First-principles data

Calculations on orthorhombic Ba2SrCaS4 (Cmmm) with LDA (remark: doubtful: it includes the strain energy of another functional's geometry) yield a mixing energy relative to Sr3CaS4 and Ba3CaS4 in the Cmmm structure of 42.47 meV atom⁻¹.
With TPSS, we obtain for orthorhombic BaSr2CaS4 (Cmmm) (remark: doubtful: it includes the strain energy of another functional's geometry) a mixing energy relative to Sr3CaS4 and Ba3CaS4 in the Cmmm structure of -1.762 meV atom⁻¹.